First-principles data

Langmuir–Hinshelwood reaction between Mo(NH2)F* and H* giving Mo(NH2)* and HF* on Mo/N-terminated beta-Mo2N(001) by optB88-vdW//rev-vdW-DF2 (remark: this method puts whole depositions too far uphill) => ΔE of reaction with adsorbates at infinite separation 2.27 eV